First-principles data

1. ordered Hf0.5Ti0.5C (R-3m, no. 166), -0.75% biaxial strain in the (0001) plane: vdW-DF-cx DOS near EF (about ±0.2 eV) 0.148 states/eV per atom
2. Ag (Fm-3m): SCC-DFTB (tight binding) DOS near EF (about ±0.2 eV) 0.338 states/eV per atom, average Fermi velocity 11.65 10⁵ m/s, ΔE relative to P63/mmc 2.65 meV per atom
3. intermetallic PtCuAl4 (Cmmm, no. 65), at 9 GPa: PBEsol DOS near EF (about ±0.2 eV) 0.322 states/eV per atom
4. α-elemental tin (Fd-3m, no. 227): WC DOS near EF (about ±0.2 eV) 0.078 states/eV per atom
5. hcp palladium, started as hcp: LDA (VWN) DOS near EF (about ±0.2 eV) 2.405 states/eV per atom, average Fermi velocity 2.401 10⁵ m/s
6. hafnium niobium nitride (HfNbN2) (P-6m2, no. 187): PBE DOS near EF (about ±0.2 eV) 0.337 states/eV per atom, average Fermi velocity 4.673 10⁵ m/s
7. iron nickel boride (FeNiB2) (I-4m2, no. 119), -3.6% biaxial strain in the (001) plane: PBEsol DOS near EF (about ±0.2 eV) 0.584 states/eV per atom, near-EF spin polarization -21.72 %, maximum local spin moment 1.221 μB
8. intermetallic Mn3Ag2Cu5 (P4/mmm, no. 123), +1.6% biaxial strain in the (001) plane: LDA DOS near EF (about ±0.2 eV) 0.666 states/eV per atom, near-EF spin polarization -59.38 %, maximum local spin moment 3.191 μB
9. L10 NiFe: SCAN DOS near EF (about ±0.2 eV) 0.581 states/eV per atom, average Fermi velocity 5.206 10⁵ m/s, near-EF spin polarization -50.50 %, maximum local spin moment 2.851 μB; vs expt.: Fe0.5Ni0.5 (alloy, Fm-3m): ordered moment 2.54 μB (single crystal, for Fe, 300 K, disordered, neutron scattering)
10. ordered Zr0.5Ti0.5Se2 (P-4m2, no. 115): AM05 (remark: doubtful) DOS near EF (about ±0.2 eV) 0.123 states/eV per atom
11. InAlNSb (Pm, no. 6), +1.6% biaxial strain in the (001) plane: PBE+D3(BJ) DOS near EF (about ±0.2 eV) 0.280 states/eV per atom, strain energy 4.718 meV per atom, mean in-plane normal stress in the tension-positive convention 2.358 GPa
12. ordered Sn0.125Ge0.875 (Pmm2, no. 25): rSCAN DOS near EF (about ±0.2 eV) 0.019 states/eV per atom
13. moncheite (platinum ditelluride): LDA DOS near EF (about ±0.2 eV) 0.414 states/eV per atom
14. intermetallic LuPtSn (P-62m, no. 189): LDA DOS near EF (about ±0.2 eV) 0.349 states/eV per atom
15. TaWCN (Pmm2, no. 25), +3% uniaxial strain along [001], other dimensions held: rev-vdW-DF2 DOS near EF (about ±0.2 eV) 0.096 states/eV per atom, strain energy 19.20 meV per atom, uniaxial normal stress (compression negative) 18.67 GPa
16. Al (Fm-3m): PBEsol+D3(BJ) DOS near EF (about ±0.2 eV) 0.396 states/eV per atom, G_VRH 38.54 GPa, Young's modulus (Voigt–Reuss–Hill average) 101.4 GPa, ΔE relative to P63/mmc -15.13 meV per atom, Hill-averaged Poisson ratio 0.315, polycrystalline longitudinal elastic wave velocity vl 7.059 km/s; vs expt.: shear modulus 26 GPa (bulk), Young's modulus 71 GPa (in tension), Poisson's ratio 0.345 (fcc), longitudinal speed of sound 6.4 km/s (plate (bulk) velocity)
17. HfN (hafnium mononitride) (P6_3/mmc, no. 194), +1.6% uniaxial strain along [0001]: WC DOS near EF (about ±0.2 eV) 0.282 states/eV per atom, strain energy 4.781 meV per atom, uniaxial normal stress (compression negative) 8.374 GPa
18. full-Heusler TiCo2Sn: PBEsol (remark: doubtful) DOS near EF (about ±0.2 eV) 0.395 states/eV per atom
19. TiWCo2 (P4/mmm): revPBE DOS near EF (about ±0.2 eV) 0.969 states/eV per atom, average Fermi velocity 3.022 10⁵ m/s
20. tin oxide (Sn6O) (P-31m, no. 162): PBEsol DOS near EF (about ±0.2 eV) 0.542 states/eV per atom, elastic tensor component C11 52.36 GPa, elastic tensor component C12 56.45 GPa, elastic tensor component C13 53.78 GPa, elastic tensor component C33 64.30 GPa, elastic tensor component C44 -0.36 GPa
21. TiNbN2 (P4/mmm): PBE DOS near EF (about ±0.2 eV) 0.463 states/eV per atom, average Fermi velocity 7.721 10⁵ m/s, ΔE relative to P-6m2 -73.74 meV per atom
22. niobium tungsten sulfide (NbWS4) (P-6m2, no. 187), +1.5% biaxial strain in the (0001) plane, other dimensions held: LDA DOS near EF (about ±0.2 eV) 0.443 states/eV per atom
23. westerveldite (iron monoarsenide): r2SCAN (remark: doubtful) DOS near EF (about ±0.2 eV) 0.093 states/eV per atom
24. AgBC (P6_3/mmc, no. 194): BLYP (remark: doubtful: it relaxed to a cell whose proportions differ from the given one's by over 8%) DOS near EF (about ±0.2 eV) 0.276 states/eV per atom
25. magnesium scandium platinum silicide (MgScPtSi) (P6_3mc, no. 186): PBE DOS near EF (about ±0.2 eV) 0.291 states/eV per atom
26. intermetallic Ta2NbAl6 (C222, no. 21): LDA DOS near EF (about ±0.2 eV) 0.722 states/eV per atom
27. cubic Laves phase LaNi2, +1.5% biaxial strain in the (111) plane: r2SCAN DOS near EF (about ±0.2 eV) 0.557 states/eV per atom, strain energy 3.223 meV per atom, mean in-plane normal stress in the tension-positive convention 2.047 GPa
28. intermetallic TaW (Cmmm, no. 65): PBEsol+SOC DOS near EF (about ±0.2 eV) 0.762 states/eV per atom, average Fermi velocity 6.207 10⁵ m/s
29. intermetallic AgCuIn (I4mm, no. 107), +1% uniaxial strain along [001]: r2SCAN DOS near EF (about ±0.2 eV) 0.234 states/eV per atom, average Fermi velocity 12.71 10⁵ m/s
30. ordered Hf0.2Zr0.8N (Immm, no. 71): r2SCAN DOS near EF (about ±0.2 eV) 0.307 states/eV per atom
31. intermetallic Fe2CoIn (P4/mmm, no. 123): revTPSS DOS near EF (about ±0.2 eV) 0.714 states/eV per atom, average Fermi velocity 2.985 10⁵ m/s, near-EF spin polarization -47.37 %, maximum local spin moment 2.604 μB
32. L12 TiZn3 (Pm-3m): PBEsol DOS near EF (about ±0.2 eV) 0.773 states/eV per atom, average Fermi velocity 3.593 10⁵ m/s